Within r2SCAN+rVV10, a surface O atom (bonded to H and Si, and to Ga of the adsorbate; donating an H bond to O; 0.1 Å below the adsorbate-free surface's top heavy atom) beside the adsorbed product of the step O-GaEt2* + O3 → O-GaEt(OOOEt)* (earlier: GaEt3 binds at O-H and loses Et as C2H6) on silanol-terminated SiO2 (α-cristobalite, (101) face) with 4.9 single ≡Si–OH sites per nm² (coverage = 0.61/nm2) (remark: the product may have lower forms) is found to have an O–H bond length of 0.97 angstrom, an O–Si bond length of 1.67 angstrom, a length of the O-Ga bond to the adsorbed species of 2.14 angstrom and a r(H···O) as hydrogen-bond donor of 2.27 angstrom.

Ca on Hf's site next to S on O's site in monoclinic HfO2 (space group P21/c) (in its lowest form at each charge) was studied in HSE06 (remark: not checked against measurements), where its V_rel (q = 0) equals 16.0 Å3, its dE_f/dε for biaxial strain in the (001) plane, tension positive, q = 0 equals -333 meV/% and its strain coefficient of the formation energy for uniaxial stress along [100], tension positive, charge state q = 0 equals -211 meV/%.